First-principles data

Cr4RuRh (F-43m, cubic)
functional: DFT-r2SCAN
net magnetic moment μ: 0.0 μ_B/atom

Y3Ni2Ga4 (C2/m, monoclinic)
functional: DFT-r2SCAN
energy width ΔE of the hyperbolic window: 0.00 eV
average imaginary part of the interband relative permittivity (800–2500 nm): 42